orthorhombic Mo1 N2 Ta1 in Pmm2, N-site O (next to 2 Mo and 4 Ta), doped with 6.25% oxygen
functional: LAK
density of states within about 0.4 eV of the Fermi level: 0.396 states/eV per atom

rhombohedral Ge1 Se1 Sn1 Te1 in R3m, (11-20) facet, 6.3 Å thin film
functional: MS2
electron affinity: 4.27 eV

In1 Ti3, (0001) film, ≈7 Å thick, In → Hf substitution at the outermost In sites
functional: DFT-PBEsol
work function: 4.34 eV

Mo3InSe3 in P63/m, Cl substituting for Se, 8.33% Cl
functional: DFT (r2SCAN)
lattice constant a: 9.053 Å
lattice constant c: 4.487 Å
mean distance from the doped site to its 4 nearest neighbours: 2.643 Å
change in volume per atom: 0.089 %